r2SCAN gives CoPd2 (C2/m) a shortest interatomic distance of 2.422 angstrom.
HSE06 gives BaYCuSe3 (P21/m) a shortest interatomic distance of 2.494 angstrom.
r2SCAN predicts that La5YAs6 (C2/m) has a shortest interatomic distance of 3.007 angstrom.
PBEsol predicts that an InSn3Bi(010) slab (P21/m) (slab thickness = 8.0 Å) has a shortest interatomic distance of 3.008 angstrom.